First-principles data

compound & space group & functional & energy of formation [eV/atom] \\
\hline
KTi5As6 & R-3m, no. 166 & r2SCAN & -0.9 \\
Ni8CrNb15O48 & P1, no. 1 & r²SCAN+U & -2.6 \\
RbCuPdSe5 & P2_1/m, no. 11 & r2SCAN & -0.5 \\
Zr2W3Re & Pmma, no. 51 & r2SCAN & -0.2 \\